DFT results

We ran B3LYP-D4/C-PCM on the aqueous cleavage of the Si-Ge bond of Si(GeH3)(OH)2-GeH3 (a cluster model of SiGe) by F⁻ (2 further explicit waters, etchant at 1 mol/L, associative path) (remark: this method missed its lab check; ωB97M-V's barriers for Ge and SiGe are far above those from measured etch rates) and found that its Gibbs energy rise at 25 °C (between the two points that set ωB97M-V's barrier) is 37.2 kJ/mol.
We ran B3LYP-D4/C-PCM on the corner-site Si(OH)-Si bond of a Si10 cluster model of H-terminated Si(111), oxidized in water by ClO⁻ (one-step oxidation pathway at c_etchant = 1 M, model with 3 additional explicit H₂O) (remark: this method missed its lab check; only the oxidant's O transfer was searched, and its Cl transfer may be much faster) and found that its Gibbs energy rise at 25 °C (between the two points that set ωB97M-V's barrier) is 51.9 kJ/mol.
We ran B3LYP-D4/C-PCM on the Si-C bond of SiF3-CH2Cl cleaved by water in aqueous solution (a cluster model of an as-made or plasma-treated low-k film) (+3 explicit H2O, pure H2O, associative) (remark: this method missed its lab check) and found that its Gibbs energy rise at 25 °C (between the two points that set ωB97M-V's barrier) is 143.7 kJ/mol.
We ran B3LYP-D4/C-PCM on Sn–O bond cleavage in Sn(OH)3-OSn(OH)3 (a cluster model of SnO2) by H3PO4 in aqueous solution (6 additional explicit H₂O, etchant at 1 mol L⁻¹, path starting with binding of the new group at the metal center) (remark: this method missed its lab check; the metal has fewer neighbors than in many solids, so may react far more easily than its film; the metal may hold too few waters; ωB97M-V's barriers on metals are below measured ones; forms with a further bridge, which can be much lower, were left out) and found that its Gibbs energy rise at 25 °C (between the two points that set ωB97M-V's barrier) is 74.6 kJ/mol.
When the aqueous cleavage of the In-As bond of In(OH)2(H2O)-AsH2 (a cluster model of InAs) by water (2 further explicit waters, in pure water, hydrolysis) is calculated with B3LYP-D4/C-PCM (remark: this method missed its lab check; the metal has fewer neighbors than in many solids, so may react far more easily than its film; the metal may hold too few waters; ωB97M-V's barriers on metals are below measured ones), the Gibbs energy rise at 25 °C (between the two points that set ωB97M-V's barrier) is 102.2 kJ/mol.
When Ge-H bond cleavage in GeH2(SiH3)-H (SiGe cluster model) by aqueous NH2O⁻ (explicit solvation by 3 further H2O, 1 mol dm⁻³ etchant, by an associative mechanism) is calculated with B3LYP-D4/C-PCM (remark: this method missed its lab check; ωB97M-V's barriers for Ge and SiGe are far above those from measured etch rates), the Gibbs energy rise at 25 °C (between the two points that set ωB97M-V's barrier) is 125.2 kJ/mol.
We ran B3LYP-D4/C-PCM on aqueous H2O2/F⁻ oxidation of the Ge-Si bond in a GeH2(OH)-SiH3 cluster representing SiGe (3 more explicit waters, c(etchant) = 1 mol/L, etchant preassembled, oxidation in multiple steps) (remark: this method missed its lab check; ωB97M-V's barriers for Ge and SiGe are far above those from measured etch rates) and found that its Gibbs energy rise at 25 °C (between the two points that set ωB97M-V's barrier) is 74.5 kJ/mol.
We ran B3LYP-D4/C-PCM on water-induced Mo–O bond scission in aqueous MoO2(OH)-OMoO2OH (a molecular model of MoO3) (hydrolysis route, +1 explicit H2O, neat water) (remark: this method missed its lab check; the metal has fewer neighbors than in many solids, so may react far more easily than its film; the metal may hold too few waters; ωB97M-V's barriers on metals are below measured ones; forms with a further bridge, which can be much lower, were left out) and found that its Gibbs energy rise at 25 °C (between the two points that set ωB97M-V's barrier) is 20.8 kJ/mol.